Cs$_{3}$BI$_{6}$(01-13) slab [P3] by r²SCAN (remark: perhaps lowered by a distortion) → γ$_{surf}$ 0.06 J/m^2
InAlSi2S6 [I4/mcm] by r²SCAN → E$_{form}$ -0.84 eV atom⁻¹
In2MoO5 [I-4] by r2SCAN+U → volume per atom 12.4 Å^3/atom
NbWCo$_{2}$ [R3m] by r²SCAN (remark: the magnetic order is undecided) → magnetic moment 0.00 μB/atom